First-principles data

1. Li5HfNAs2 [P4/mmm]: WC density of electronic states g(E) within roughly 0.2 eV on either side of the Fermi level 0.098 states/eV per atom